Q: What does GGA-PBEsol give for Y3Sc2GaN6 (P2/m)?
A: The volume is 12.7 Å³ per atom.

Task: estimate the GGA-PBE result for a neutral In interstitial in Cs2LiInBr6 (Fm-3m) (30-atom cell).
Answer: largest shift of a host atom 2.846 Å

Q: What does GGA-PBE give for the (010) surface of InGaAlN3 (Cm) (6.5 Å film)?
A: The calculated band gap is 1.28 eV.

Q: What does GGA-PBE give for Ti substituting for Y (site 2 of 2) in cubic Y2O3 (Ia-3) (1 in 16)?
A: The substitution energy is 2.62 eV.

Q: What does PET-OMAD-S (machine-learned potential) give for W3Ge2Si4 (Fmm2)?
A: The volume is 13.9 Å³ per atom.

Task: estimate the optB88-vdW result for a (110)-oriented film of Pd (t ≈ 8 Å, outermost Pd atoms replaced with Ag).
Answer: calculated band gap 0.00 eV

Task: estimate the MACE-MPA-0 (machine-learned potential) result for InAlPAs (Pmn2_1).
Answer: volume 24.8 Å³ per atom

Q: What does r²SCAN give for WHfO4 (100) (Pmn2_1) (6.1 Å thick layer)?
A: The ionization potential is 3.66 eV.